Calculated properties

LDA run on MoGeO2 [R-3m, rhombohedral] finished: average band velocity magnitude at E_F = 6.210 10⁵ m/s
MS-B86bl run on Au3Cd [Pm-3m, cubic] (remark: doubtful) finished: average band velocity magnitude at E_F = 11.01 10⁵ m/s
r2SCAN run on MoNi2Cu [P4/mmm, tetragonal] (remark: doubtful) finished: average band velocity magnitude at E_F = 3.630 10⁵ m/s
r2SCAN run on HfCu2Zn [P4/mmm, tetragonal] (remark: doubtful) finished: average band velocity magnitude at E_F = 4.400 10⁵ m/s
vdW-DF run on TaW2Nb [F-43m, cubic], on the lattice of TaW2Mo (remark: doubtful) finished: average band velocity magnitude at E_F = 6.981 10⁵ m/s
HSE06 run on ScLa2Y [I-4m2, tetragonal] finished: average band velocity magnitude at E_F = 2.791 10⁵ m/s
optPBE-vdW run on NaLaYAg [P4mm, tetragonal] (remark: doubtful) finished: average band velocity magnitude at E_F = 2.402 10⁵ m/s
PBEsol+SOC run on TiSi (titanium monosilicide) [P4/mmm, tetragonal], on the lattice of TiAl (remark: doubtful) finished: average band velocity magnitude at E_F = 4.278 10⁵ m/s
LDA run on NiAs-type titanium monosulfide, -2.4% biaxial strain in the (10-10) plane finished: average band velocity magnitude at E_F = 2.961 10⁵ m/s, E(ε) − E(0) = 15.95 meV/atom, average in-plane stress (tensile positive) = -7.793 GPa
TM run on BaCaIrGa [R3m, rhombohedral] (remark: doubtful) finished: average band velocity magnitude at E_F = 2.116 10⁵ m/s
PBEsol+SOC run on HfAgGe [P-6m2] (remark: doubtful) finished: average band velocity magnitude at E_F = 2.838 10⁵ m/s
LAK run on Ru2ZrN [Cmmm, orthorhombic] (remark: doubtful) finished: average band velocity magnitude at E_F = 3.647 10⁵ m/s
r2SCAN run on MoNi2Ga [P4/mmm, tetragonal], on the lattice of MoNi2Al (remark: doubtful) finished: average band velocity magnitude at E_F = 3.517 10⁵ m/s
PBEsol run on TaSb2 [I4/mmm], on the lattice of HfSb2 (remark: doubtful) finished: average band velocity magnitude at E_F = 7.275 10⁵ m/s
HSE06 run on Ba3La [P-6m2, hexagonal], on the lattice of Ba3Sr (remark: doubtful) finished: average band velocity magnitude at E_F = 1.462 10⁵ m/s
WC run on AlYGaSn [Pmmm, orthorhombic] finished: average band velocity magnitude at E_F = 6.908 10⁵ m/s
r²SCAN+SOC run on TaAl3 [P4/mmm] finished: average band velocity magnitude at E_F = 6.368 10⁵ m/s
PBEsol run on LaYNiCu [Amm2, orthorhombic] (remark: doubtful) finished: average band velocity magnitude at E_F = 2.998 10⁵ m/s
r2SCAN run on BaLa [P-3m1, trigonal], on the lattice of BaSr (remark: doubtful) finished: average band velocity magnitude at E_F = 1.750 10⁵ m/s
r²SCAN+rVV10 run on CuSi [Immm], at 10 GPa (remark: doubtful) finished: average band velocity magnitude at E_F = 8.403 10⁵ m/s
LDA (VWN) run on BaIrTe [P-6m2] (remark: doubtful) finished: average band velocity magnitude at E_F = 3.515 10⁵ m/s
PBEsol run on CaGe [Cmcm, orthorhombic], +1.5% biaxial strain in the (001) plane (remark: doubtful) finished: average band velocity magnitude at E_F = 3.778 10⁵ m/s
HSE06 run on Ba2SrCa [F-43m] (remark: doubtful) finished: average band velocity magnitude at E_F = 2.450 10⁵ m/s
LDA run on Sn2AsTe [R-3m] (remark: doubtful) finished: average band velocity magnitude at E_F = 7.315 10⁵ m/s
rSCAN run on Ir3Rh [Pm-3m, cubic] (remark: doubtful) finished: average band velocity magnitude at E_F = 5.810 10⁵ m/s
r2SCAN run on PtRh [P4/mmm] (remark: doubtful) finished: average band velocity magnitude at E_F = 3.996 10⁵ m/s
PBEsol run on CrB-type strontium monosilicide (remark: doubtful) finished: average band velocity magnitude at E_F = 3.775 10⁵ m/s
r²SCAN+rVV10 run on BaIrNiCu [R3m, rhombohedral], +0.8% biaxial strain in the (0001) plane (remark: doubtful) finished: average band velocity magnitude at E_F = 3.016 10⁵ m/s
PBEsol run on La3Al [Pm-3m] (remark: doubtful) finished: average band velocity magnitude at E_F = 3.055 10⁵ m/s
WC run on alpha-VIr [Cmmm, orthorhombic], -0.5% uniaxial strain along [100] finished: average band velocity magnitude at E_F = 2.782 10⁵ m/s
rMS-RPBEl run on Ca2LaSc [P4mm, tetragonal] (remark: doubtful) finished: average band velocity magnitude at E_F = 1.533 10⁵ m/s
r2SCAN run on Ti3Cu [P4/mmm] (remark: doubtful) finished: average band velocity magnitude at E_F = 2.147 10⁵ m/s